{"formula": "SnLi2K2Te4", "sg": "C222, orthorhombic", "xc": "DD-RSH-CAM", "calculated energy band gap [eV]": 2.1}
{"formula": "3C-SiC", "sg": "F-43m, cubic", "case": "+0.5% biaxial strain in the (110) plane", "measured": "unstrained SiC (beta, F-43m): band gap = 2.4 eV", "xc": "HSE06", "calculated energy band gap [eV]": 2.2}
{"formula": "ordered Mg0.5Hg0.5Te", "sg": "P-4m2, tetragonal", "xc": "M11-L", "calculated energy band gap [eV]": 2.0}
{"formula": "LiLaScCd", "sg": "F-43m", "xc": "r²SCAN", "calculated energy band gap [eV]": 0.0}
{"formula": "Sc2Sr3O5Te", "sg": "P4/mmm, tetragonal", "xc": "HSE06", "calculated energy band gap [eV]": 3.2}
{"formula": "MoCl6", "sg": "P-31m, trigonal", "case": "at 1 GPa", "xc": "HSE06+D3", "calculated energy band gap [eV]": 1.9}
{"formula": "ScPt2Ga", "sg": "P4/mmm", "xc": "HSE06", "calculated energy band gap [eV]": 0.0}
{"formula": "ordered TaNbGe0.5Si0.5", "sg": "P4mm, tetragonal", "case": "on the lattice of Ta2Zr2GeSi", "xc": "HSE06", "calculated energy band gap [eV]": 0.0}
{"formula": "BiSeI", "sg": "Cmc21, orthorhombic", "measured": "BiSeI (Pnma): optical gap = 1.32 eV (light polarised E perpendicular to c)", "xc": "HLE17", "calculated energy band gap [eV]": 1.9}
{"formula": "ScAu5", "sg": "F-43m", "case": "on the lattice of YAu5", "xc": "HSEsol", "calculated energy band gap [eV]": 0.0}
{"formula": "Sc4HgAs4Se", "sg": "R3m, rhombohedral", "case": "+3% uniaxial strain along [11-20]", "xc": "HSE06", "calculated energy band gap [eV]": 2.1}
{"formula": "ordered Al0.5In0.5Pt", "sg": "Cmcm, orthorhombic", "xc": "LDA", "calculated energy band gap [eV]": 0.0}